First-principles data

* YbNiC2 (Amm2, no. 38), Vac_Yb⁰, periodic cell with 32 atoms: GAM (remark: 4f moments left out) density of states within about 0.4 eV of the Fermi energy 0.341 states/eV per atom, M_tot per cell 0.000 μB, maximum local spin moment 0.000 μB
* Ta4WC2N3 (P3m1), neutral C interstitial, 40-atom cell: HSEsol (remark: doubtful: the average over energy may be far from the value at the Fermi level itself, and can even change the other way) density of states within about 0.4 eV of the Fermi energy 0.201 states/eV per atom
* Y6CuBi2 (P31m, no. 157), Cu_Y⁰ (14-fold site), periodic cell with 27 atoms: GGA-PBEsol (remark: doubtful: two programs disagree under PBEsol) density of states within about 0.4 eV of the Fermi energy 1.146 states/eV per atom, M_tot per cell 4.066 μB
* MgScPt4Si2 (Amm2, no. 38), Vac_Si⁰ (6-fold site), periodic cell with 24 atoms: r2SCAN+D3(BJ)-ATM density of states within about 0.4 eV of the Fermi energy 0.366 states/eV per atom
* niobium monosulfide (P3m1, no. 156), Re_Nb, 1 out of 18: HISS density of states within about 0.4 eV of the Fermi energy 0.488 states/eV per atom
* MgScPt (P31m, no. 157), Au_Pt (next to 6 Mg and 3 Sc), 1 out of 18: LDA density of states within about 0.4 eV of the Fermi energy 0.791 states/eV per atom
* BaZn2GaP (I4mm, no. 107), Cs_Ba, 1 out of 5: GGA-PBEsol density of states within about 0.4 eV of the Fermi energy 0.213 states/eV per atom
* HfZrGa6 (P4/mmm, no. 123), Sn_Ga (next to 8 Ga and 4 Hf), 1 out of 24: r2SCAN+rVV10 density of states within about 0.4 eV of the Fermi energy 0.408 states/eV per atom